First-principles data

Formula & Space group & Case & Theory & Electron effective mass m* [mₑ] \\
\hline
GeSb2S2Te2 & - & sheet, biaxial strain ε∥ = +0.8% & rVV10 & 0.12 \\
HfSr2GeO6 & Fm-3m & - & r2SCAN & 0.90 \\